## amorphous InGaZnO4 generated with a cooling rate of 270 K/ps, O atom (neighbours In at 2.06 Å (which has 5 O), In at 2.06 Å (5 O), In at 2.10 Å (5 O); 3.3 Å from the defect) at an O vacancy (charge 0; the missing O was bonded to 2 In and 1 Ga; nearest metals Ga at 1.6 Å, In at 1.7 Å, In at 2.5 Å, In at 3.5 Å and In at 3.5 Å)
LAK on r2SCAN geometries results
remark: such values missed their lab check; a learned potential made the glass
¹⁷O quadrupolar coupling constant C_Q: 3.48 MHz
η (EFG): 0.53

## amorphous oxide of Ga and Zn in the atomic ratio 5:1, O atom (bonded to 2 Ga and 1 Zn; 2.36 Å from the defect) at an O vacancy (charge +2; the missing O was bonded to 3 Ga and 1 Zn; nearest metals Ga at 1.9 Å, Zn at 2.4 Å, Ga at 2.4 Å, Ga at 2.5 Å and Ga at 3.2 Å)
r2SCAN meta-GGA results
remark: such values missed their lab check; a learned potential made the glass
¹⁷O quadrupolar coupling constant C_Q: 5.07 MHz
η (EFG): 0.26

## amorphous In-Ga-Zn oxide (In:Ga:Zn = 2:1:2), O atom (bonded to 1 In and 3 Ga; 3.28 Å from the defect) at interstitial H (charge -1; as H on metal; nearest metals In at 1.8 Å, In at 2.0 Å, In at 3.0 Å, Ga at 3.0 Å and Zn at 3.2 Å)
r2SCAN meta-GGA results
remark: such values missed their lab check; a learned potential made the glass; usually not the lowest form at this charge
¹⁷O quadrupolar coupling constant C_Q: -1.90 MHz
η (EFG): 0.58

## amorphous oxide of In and Zn in the atomic ratio 1:5, O atom (bonded to 1 In and 3 Zn at 1.96 to 2.23 Å) (the lower in coupling of 2 such), defect-free, melt-quenched sample 2
HSE06 on r2SCAN geometries results
remark: such values missed their lab check; a learned potential made the glass
¹⁷O quadrupolar coupling constant C_Q: -3.09 MHz

## amorphous phase of In-Ga-Zn-O with 1:3:2 cation stoichiometry, O atom (bonded to 3 In and 1 Zn; 3.48 Å from the defect) at interstitial H (charge +1; as a hydroxyl; nearest metals Zn at 2.4 Å, Zn at 2.5 Å, In at 2.6 Å, Zn at 2.7 Å and Zn at 3.0 Å)
LAK on r2SCAN geometries results
remark: such values missed their lab check; a learned potential made the glass; the sign means little, as η is near 1
¹⁷O quadrupolar coupling constant C_Q: 2.08 MHz

## amorphous phase of In-Ga-Zn-O with 2:2:1 cation stoichiometry, O atom (bonded to 2 In and 1 Ga at 1.86 to 2.15 Å), defect-free, melt-quenched sample 1
r2SCAN with semicore states results
remark: such values missed their lab check; a learned potential made the glass
¹⁷O quadrupolar coupling constant C_Q: 2.77 MHz

## amorphous oxide of In and Ga in the atomic ratio 1:1, O atom (neighbours Ga at 1.83 Å (which has 4 O), In at 2.14 Å (4 O), In at 2.17 Å (6 O); 2.18 Å from the defect) at an O vacancy (charge +2; the missing O was bonded to 1 In and 2 Ga; nearest metals Ga at 2.3 Å, Ga at 2.3 Å, Ga at 2.6 Å, Ga at 2.8 Å and In at 3.1 Å)
LAK on r2SCAN geometries results
remark: such values missed their lab check; a learned potential made the glass
¹⁷O quadrupolar coupling constant C_Q: 3.87 MHz
η (EFG): 0.48

## amorphous In-Zn oxide (In:Zn = 1:3), O atom (bonded to 2 In and 2 Zn; 3.21 Å from the defect) at an O vacancy holding one H (charge +1; as H on metal; the missing O was bonded to 4 Zn; nearest metals Zn at 1.7 Å, Zn at 2.0 Å, Zn at 2.4 Å, Zn at 2.6 Å and Zn at 3.4 Å)
LAK on r2SCAN geometries results
remark: such values missed their lab check; a learned potential made the glass; includes a lasting rearrangement of the glass
¹⁷O quadrupolar coupling constant C_Q: 1.80 MHz

## amorphous phase of In-Ga-Zn-O with 3:1:2 cation stoichiometry, O atom (bonded to 3 In and 1 Zn; 3.91 Å from the defect) at interstitial H (charge -1; as H on metal; nearest metals Zn at 1.8 Å, In at 1.8 Å, Ga at 2.3 Å, Zn at 2.6 Å and In at 3.5 Å)
LAK on r2SCAN geometries results
remark: such values missed their lab check; a learned potential made the glass; usually not the lowest form at this charge
¹⁷O quadrupolar coupling constant C_Q: 2.69 MHz

## amorphous phase of In-Ga-Zn-O with 1:3:6 cation stoichiometry, O atom (bonded to 1 Ga and 3 Zn at 1.92 to 2.11 Å), defect-free, melt-quenched sample 2
r2SCAN with semicore states results
remark: such values missed their lab check; a learned potential made the glass
¹⁷O quadrupolar coupling constant C_Q: 3.44 MHz

## amorphous oxide of In and Ga in the atomic ratio 3:1, O atom (bonded to 1 In and 2 Ga; 3.20 Å from the defect) at an O vacancy (charge 0; the missing O was bonded to 3 In and 1 Ga; nearest metals In at 1.9 Å, In at 2.2 Å, In at 2.5 Å, Ga at 3.1 Å and Ga at 3.5 Å)
HSE06 on r2SCAN geometries results
remark: such values missed their lab check; a learned potential made the glass; it may ionize in a larger cell; includes a lasting rearrangement of the glass
¹⁷O quadrupolar coupling constant C_Q: 5.94 MHz

## amorphous oxide of In and Ga in the atomic ratio 1:5, O atom (bonded to 1 In and 2 Ga; to 2 In and 1 Ga without the defect; 3.92 Å from the defect) at an O vacancy holding one H (charge -1; as H on metal; the missing O was bonded to 3 Ga; nearest metals Ga at 2.1 Å, Ga at 2.2 Å, Ga at 2.3 Å, Ga at 3.1 Å and Ga at 3.7 Å)
LAK on r2SCAN geometries results
remark: such values missed their lab check; a learned potential made the glass; metals trap two of the electrons, and in HSE06 such forms are almost never as stable as charge +1; includes a lasting rearrangement of the glass
¹⁷O quadrupolar coupling constant C_Q: 5.02 MHz

## amorphous oxide of In and Zn in the atomic ratio 2:1, O atom (bonded to 2 In and 2 Zn; 3.78 Å from the defect) at interstitial H (charge -1; as a hydroxyl; nearest metals Zn at 2.2 Å, In at 2.6 Å, Zn at 2.9 Å, In at 3.1 Å and In at 3.1 Å)
LAK on r2SCAN geometries results
remark: such values missed their lab check; a learned potential made the glass; the structure isn't a minimum in HSE06; it may ionize in a larger cell; metals trap two of the electrons, and in HSE06 such forms are almost never as stable as charge +1; includes a lasting rearrangement of the glass
¹⁷O quadrupolar coupling constant C_Q: -2.98 MHz

## amorphous phase of In-Ga-Zn-O with 2:1:1 cation stoichiometry, O atom (bonded to 1 In and 2 Ga; 3.35 Å from the defect) at an O vacancy (charge +2; the missing O was bonded to 1 In, 1 Ga and 2 Zn; nearest metals Zn at 1.9 Å, Ga at 2.0 Å, In at 2.0 Å, Zn at 2.7 Å and Zn at 3.7 Å)
LAK on r2SCAN geometries results
remark: such values missed their lab check; a learned potential made the glass; includes a lasting rearrangement of the glass
¹⁷O quadrupolar coupling constant C_Q: 4.63 MHz

## amorphous phase of In-Ga-Zn-O with 3:1:1 cation stoichiometry, O atom (bonded to 3 In; 3.46 Å from the defect) at an O vacancy (charge 0; the missing O was bonded to 2 In and 2 Zn; nearest metals In at 1.8 Å, Zn at 2.0 Å, Zn at 2.1 Å, In at 2.4 Å and Zn at 3.2 Å)
r2SCAN meta-GGA results
remark: such values missed their lab check; a learned potential made the glass
¹⁷O quadrupolar coupling constant C_Q: 6.05 MHz
η (EFG): 0.38

## amorphous phase of In-Ga-Zn-O with 1:1:2 cation stoichiometry, O atom (bonded to 3 In and 1 Zn at 2.01 to 2.27 Å), defect-free, melt-quenched sample 3
LAK on r2SCAN geometries results
remark: such values missed their lab check; a learned potential made the glass
¹⁷O quadrupolar coupling constant C_Q: -1.59 MHz

## amorphous phase of In-Ga-Zn-O with 5:1:6 cation stoichiometry, O atom (bonded to 2 In and 2 Zn at 1.91 to 2.30 Å), defect-free, melt-quenched sample 2
r2SCAN with semicore states results
remark: such values missed their lab check; a learned potential made the glass
¹⁷O quadrupolar coupling constant C_Q: 3.14 MHz

## amorphous In-Ga-Zn oxide (In:Ga:Zn = 1:1:4), O atom (bonded to 4 Zn; to 1 In and 3 Zn without the defect; 3.36 Å from the defect) at interstitial H (charge -1; as a hydroxyl; nearest metals Zn at 2.5 Å, In at 2.5 Å, Zn at 2.6 Å, Zn at 2.6 Å and In at 2.7 Å)
r2SCAN meta-GGA results
remark: such values missed their lab check; a learned potential made the glass; it may ionize in a larger cell; metals trap two of the electrons, and in HSE06 such forms are almost never as stable as charge +1; includes a lasting rearrangement of the glass
¹⁷O quadrupolar coupling constant C_Q: 3.54 MHz
η (EFG): 0.39

## amorphous Ga-Zn oxide (Ga:Zn = 1:5), O atom (neighbours Ga at 1.84 Å (which has 4 O), Zn at 1.84 Å (3 O), Zn at 1.90 Å (4 O); 3.41 Å from the defect) at an O vacancy holding one H (charge +1; as H on metal; the missing O was bonded to 4 Zn; nearest metals Zn at 1.7 Å, Zn at 2.1 Å, Zn at 2.8 Å, Zn at 3.2 Å and Zn at 3.6 Å)
r2SCAN meta-GGA results
remark: such values missed their lab check; a learned potential made the glass; includes a lasting rearrangement of the glass
¹⁷O quadrupolar coupling constant C_Q: 6.14 MHz
η (EFG): 0.16

## amorphous oxide of In and Ga in the atomic ratio 1:2, O atom (bonded to 3 Ga at 1.83 to 1.95 Å), defect-free, melt-quenched sample 2
r2SCAN meta-GGA results
remark: such values missed their lab check; a learned potential made the glass
¹⁷O quadrupolar coupling constant C_Q: 6.08 MHz
η (EFG): 0.28

## amorphous In-Zn oxide (In:Zn = 5:1), O atom (bonded to 4 In at 2.12 to 2.23 Å), defect-free, quenched sample 1
r2SCAN meta-GGA results
remark: such values missed their lab check; a learned potential made the glass
¹⁷O quadrupolar coupling constant C_Q: 1.19 MHz
η (EFG): 0.76

## amorphous oxide of Ga and Zn in the atomic ratio 1:1, O atom (bonded to 1 Ga and 3 Zn; 3.44 Å from the defect) at interstitial H (charge -1; as a hydroxyl; nearest metals Ga at 2.2 Å, Ga at 2.4 Å, Zn at 2.4 Å, Zn at 2.6 Å and Zn at 2.7 Å)
LAK on r2SCAN geometries results
remark: such values missed their lab check; a learned potential made the glass; metals trap two of the electrons, and in HSE06 such forms are almost never as stable as charge +1; includes a lasting rearrangement of the glass; the sign means little, as η is near 1
¹⁷O quadrupolar coupling constant C_Q: 2.16 MHz

## amorphous phase of In-Ga-Zn-O with 1:4:1 cation stoichiometry, O atom (bonded to 2 Ga and 1 Zn; 3.15 Å from the defect) at an O vacancy holding two H (charge +2; as one H on metal and a hydroxyl; the missing O was bonded to 3 Ga; nearest metals Ga at 1.8 Å, Ga at 2.4 Å, Ga at 2.8 Å, Ga at 2.9 Å and Ga at 3.1 Å)
HSE06 on r2SCAN geometries results
remark: such values missed their lab check; a learned potential made the glass; the sign means little, as η is near 1
¹⁷O quadrupolar coupling constant C_Q: 5.05 MHz

## amorphous In-Ga-Zn oxide (In:Ga:Zn = 4:2:3), O atom (bonded to 2 Ga and 1 Zn; to 1 In, 1 Ga and 1 Zn without the defect; 3.33 Å from the defect) at an O vacancy (charge +2; the missing O was bonded to 2 In, 1 Ga and 1 Zn; nearest metals Zn at 1.8 Å, Ga at 2.5 Å, In at 2.6 Å, In at 2.7 Å and Zn at 3.5 Å)
LAK on r2SCAN geometries results
remark: such values missed their lab check; a learned potential made the glass; the structure isn't a minimum in HSE06
¹⁷O quadrupolar coupling constant C_Q: 4.17 MHz

## amorphous phase of In-Ga-Zn-O with 1:2:1 cation stoichiometry, O atom (bonded to 1 In and 2 Ga at 1.90 to 2.06 Å), defect-free, melt-quenched sample 2
LAK on r2SCAN geometries results
remark: such values missed their lab check; a learned potential made the glass
¹⁷O quadrupolar coupling constant C_Q: 4.38 MHz